DFT results

According to r2SCAN, Ge in place of Si at the interface of TiN(111) on Si(111) (1.95×10¹⁴ per cm²) (remark: an idealized interface; this method failed its lab check) has a segregation energy (from the interior of Si) of -0.03 eV and a shift of the electron barrier (doped less clean) of -0.01 eV.